Computed values

[hybrid DFT (HSE06)] Mg4CdTe5 (I-4): heat of formation = -0.95 eV per atom
[DFT (r2SCAN)] Zr6CI12 (R-3): net magnetic moment μ = 0.00 μB/atom
[DFT (r2SCAN)] Y₃MgIn₂ (Cmmm): CIELAB a* − b* = -1.5
[DFT (r2SCAN)] Li₂CeAs₂ (P-3m1): bulk modulus B = 52 GPa
[DFT (r2SCAN)] HgZn₂Te₃ (Cc): r2SCAN phonon thermal conductivity in the a direction at 300 K from Boltzmann transport theory = 1.79 W m-1 K-1, b-axis κ_l at T = 300 K obtained by solving the BTE with the r²SCAN functional = 1.52 W m-1 K-1, phonon thermal conductivity along the c axis at 300 K from r2SCAN Boltzmann transport calculations = 1.92 W m-1 K-1, thermal-conductivity-weighted median phonon mean free path at 300 K from r2SCAN BTE calculations = 116.9 nm, directionally averaged lattice thermal conductivity κ_l at 300 K for a monoisotopic composition (Peierls–Boltzmann equation, r2SCAN) = 1.77 W m-1 K-1, proportion of heat-carrying phonon scattering due to four-phonon interactions in an r2SCAN BTE calculation at 300 K = 22.8 %
[DFT (r2SCAN)] BaZnSbF (P4/nmm): net magnetic moment μ = 0.00 μB/atom
[r2SCAN+rVV10] Cs₂MgInBr₆ (Fm-3m): cell volume per atom = 33.3 Å3/atom
[r2SCAN+rVV10] monoclinic Bi₂Te₃O₈(TeO₃), (001) slab: surface energy per unit area = 0.44 J/m2
[Kwant, on bands from HSE06 with spin-orbit coupling] Rb₂PbO₂ (P-1) (remark: or less): peak tunnelling current density under forward bias = -6 log₁₀ of A/cm²
[r2SCAN+rVV10] Li₃Ag₂ (P4/mmm): heat of formation = -0.10 eV per atom
[DFT (r2SCAN)] Ca₃ScSi₈ (P-4m2): bulk modulus B = 71 GPa
[phonons at Γ and the response to a field (r2SCAN)] Ag₂Ga₂SeS₃ (C2): static dielectric constant ε_s (AMSET input) = 9.5, effective polar optical phonon energy ħω_po = 32 meV
[hybrid DFT (HSE06)] Cu₂BeGeS₄ (I-4): net magnetic moment μ = 0.00 μB/atom
[DFT (r2SCAN)] Ga₂Si₃O₈ (P-1), no spin: ρ = 3.14 g/cm3, crystal binding energy relative to isolated atoms = 5.80 eV per atom
[DFT (r2SCAN)] LiTl4F5 (I4/m): cell volume per atom = 18.2 Å3/atom
[Boltzmann equation in r2SCAN+U] FeZrSbO₆ (P312) (remark: without scattering by spins): ratio of κ_ph along the most conductive direction to that along the least conductive (300 K, Boltzmann equation, r²SCAN+U) = 1.02, lattice thermal conductivity along the least conductive direction at 300 K (r2SCAN+U) = 12.77 W m-1 K-1, orientation-averaged phonon thermal conductivity at T = 300 K from r²SCAN+U Boltzmann transport calculations = 12.86 W m-1 K-1
[r2SCANh] Ga3O3(PO4) (R3m): net magnetic moment μ = 0.00 μB/atom
[a photodiode's simulation (drift-diffusion, with HSE06's gap and AMSET on r2SCAN's bands)] RbPbI3 (Pnma): efficiency-bandwidth product = 0.00 GHz, quantum efficiency at a wavelength of 670 nm = 0.00 %
[DFT (r2SCAN)] (101) ZrTiCo surface (Pnma), no spin: surface energy per unit area = 2.06 J/m2
[r2SCAN+U] CuCdMn₂O₆ (C2/m): max. atomic moment = 2.64 μB, magnetization = 0.00 T, energy advantage of parallel spin alignment over the best alternative arrangement = -35 meV per magnetic atom
[r2SCANh, of the electrons alone, at long wavelengths] In₂AlP₃ (Imm2): refractive index anisotropy (Δn) = 0.016, refractive index (RI) = 2.873
[r2SCAN+rVV10] YPdAg (Pnma): heat of formation = -0.63 eV per atom
[hybrid DFT (HSE06)] MgHg₄Te₅ (I-4m2) (remark: k-mesh untested): κ_lat (a axis, 300 K, HSE06 BTE) = 1.15 W m-1 K-1, bb component of the lattice thermal conductivity tensor at 300 K (BTE with HSE06 force constants) = 1.15 W m-1 K-1, κ_L along c at 300 K (HSE06, phonon BTE) = 0.87 W m-1 K-1, mean phonon thermal conductivity κ_ph at 300 K for isotopically pure material (Boltzmann transport, HSE06) = 1.06 W m-1 K-1, lattice thermal conductivity along the most conductive direction at 300 K from the Boltzmann transport equation with HSE06 = 1.15 W m-1 K-1
[r2SCAN+rVV10] Zr2SeS5 (Pm): bulk modulus B = 41 GPa